Calculated properties

r2SCAN+U+rVV10 gives trigonal KYVBr<sub>6</sub> (space group P-31c) a m<sub>e</sub>* (DOS) of 8.5 m₀, an effective density of states in the conduction band at 300 K of 6.2e+20 cm⁻³, an energy of the next same-spin conduction band above the lowest conduction band of 0.00 eV, an energy offset to the CBM of the other spin channel of 0.08 eV, an effective mass (holes) of 26 m₀ and a density of states effective mass of holes of 16 m₀.
r2SCAN gives tetragonal NaBa<sub>4</sub>Al<sub>2</sub>B<sub>8</sub>O<sub>18</sub>Br<sub>3</sub> (space group P4<sub>2</sub>nm) a m<sub>e</sub>* (DOS) of 0.55 m₀, an effective density of states in the conduction band at 300 K of 1e+19 cm⁻³, an E<sub>CB2</sub> − E<sub>CB1</sub> of 0.34 eV, an effective mass (holes) of 0.96 m₀, a density of states effective mass of holes of 5.3 m₀ and a N<sub>v</sub> at 300 K of 3.1e+20 cm⁻³.
r2SCAN+U predicts that triclinic Li<sub>3</sub>Cr<sub>2</sub>(PO<sub>4</sub>)<sub>2</sub>F<sub>2</sub> (space group P-1) has a m<sub>e</sub>* (DOS) of 5.9 m₀, an effective density of states in the conduction band at 300 K of 3.6e+20 cm⁻³, an energy of the next same-spin conduction band above the lowest conduction band of 0.11 eV, an energy offset to the CBM of the other spin channel of 0.78 eV, an effective mass (holes) of 9.5 m₀ and a density of states effective mass of holes of 7.2 m₀.
r2SCAN predicts that tetragonal LiAgGa<sub>2</sub>Se<sub>4</sub> (space group I-4) has a m<sub>e</sub>* (DOS) of 0.18 m₀, an effective density of states in the conduction band at 300 K of 2e+18 cm⁻³, an E<sub>CB2</sub> − E<sub>CB1</sub> of 1.34 eV, an effective mass (holes) of 1.1 m₀, a density of states effective mass of holes of 1.4 m₀ and a N<sub>v</sub> at 300 K of 4.1e+19 cm⁻³.
r2SCAN+rVV10 gives tetragonal Fr<sub>3</sub>Ca<sub>2</sub>I<sub>2</sub>Br<sub>5</sub> (space group I4/mmm) a m<sub>e</sub>* (DOS) of 0.31 m₀, an effective density of states in the conduction band at 300 K of 4.4e+18 cm⁻³, an E<sub>CB2</sub> − E<sub>CB1</sub> of 0.12 eV, an effective mass (holes) of 3.2 m₀, a density of states effective mass of holes of 7.5 m₀ and a N<sub>v</sub> at 300 K of 5.2e+20 cm⁻³.
r2SCAN+U gives orthorhombic NaCd<sub>2</sub>MoF<sub>8</sub> (space group Cmmm) a m<sub>e</sub>* (DOS) of 0.36 m₀, an effective density of states in the conduction band at 300 K of 5.3e+18 cm⁻³, an energy of the next same-spin conduction band above the lowest conduction band of 2.14 eV, an energy offset to the CBM of the other spin channel of 0.14 eV, an effective mass (holes) of 13 m₀ and a density of states effective mass of holes of 12 m₀.
r2SCAN+rVV10 predicts that C14H6Br2O2 (space group P-1) has a m<sub>e</sub>* (DOS) of 5.4 m₀, an effective density of states in the conduction band at 300 K of 3.1e+20 cm⁻³, an E<sub>CB2</sub> − E<sub>CB1</sub> of 0.16 eV, an effective mass (holes) of 5.8 m₀, a density of states effective mass of holes of 7.7 m₀ and a N<sub>v</sub> at 300 K of 5.3e+20 cm⁻³.
r2SCAN gives Na4FeU3N8 (space group C2/m) a m<sub>e</sub>* (DOS) of 4.5 m₀, an effective density of states in the conduction band at 300 K of 2.4e+20 cm⁻³, an energy of the next same-spin conduction band above the lowest conduction band of 0.04 eV, an effective mass (holes) of 7.2 m₀, a density of states effective mass of holes of 6.7 m₀ and a N<sub>v</sub> at 300 K of 4.4e+20 cm⁻³.
r2SCAN predicts that monoclinic Tl<sub>2</sub>CoNp<sub>3</sub>O<sub>12</sub> (space group C2/m) has a m<sub>e</sub>* (DOS) of 35 m₀, an effective density of states in the conduction band at 300 K of 5.2e+21 cm⁻³, an energy of the next same-spin conduction band above the lowest conduction band of 0.00 eV, an effective mass (holes) of 12 m₀, a density of states effective mass of holes of 6.1 m₀ and a N<sub>v</sub> at 300 K of 3.8e+20 cm⁻³.
r2SCAN+rVV10 gives Na4Ge2Te5 (space group P-1) a m<sub>e</sub>* (DOS) of 1.6 m₀, an effective density of states in the conduction band at 300 K of 5.3e+19 cm⁻³, an E<sub>CB2</sub> − E<sub>CB1</sub> of 0.13 eV, an effective mass (holes) of 1.5 m₀, a density of states effective mass of holes of 2.7 m₀ and a N<sub>v</sub> at 300 K of 1.1e+20 cm⁻³.
r2SCAN gives Ba3ErNp2O9 (space group Cm) a m<sub>e</sub>* (DOS) of 15 m₀, an effective density of states in the conduction band at 300 K of 1.4e+21 cm⁻³, an energy of the next same-spin conduction band above the lowest conduction band of 0.01 eV, an effective mass (holes) of 40 m₀, a density of states effective mass of holes of 12 m₀ and a N<sub>v</sub> at 300 K of 1.1e+21 cm⁻³.
r2SCAN gives monoclinic Ag<sub>2</sub>NiMn<sub>2</sub>S<sub>6</sub> (space group C2/m) a m<sub>e</sub>* (DOS) of 4.0 m₀, an effective density of states in the conduction band at 300 K of 2e+20 cm⁻³, an energy of the next same-spin conduction band above the lowest conduction band of 0.07 eV, an effective mass (holes) of 1.5 m₀, a density of states effective mass of holes of 4.1 m₀ and a N<sub>v</sub> at 300 K of 2.1e+20 cm⁻³.